{"formula": "GeRu4Si3", "sg": "R3, No. 146", "xc": "GW (G0W0@PBE)", "remark": "doubtful: the step to a band edge, which was taken from another method's bands, may not hold here", "calculated smallest direct gap [eV]": 0.373}
{"formula": "GeO4Sn", "sg": "P-421m, No. 113", "xc": "HSE06", "calculated smallest direct gap [eV]": 2.856}
{"formula": "Li2TaNbO6", "sg": "R-3", "case": "+1% biaxial strain in the (0001) plane", "xc": "HSE06@PBE", "calculated smallest direct gap [eV]": 4.880}
{"formula": "Ga2SSe", "case": "atomically thin sheet", "xc": "HSE06@PBE", "calculated smallest direct gap [eV]": 2.958}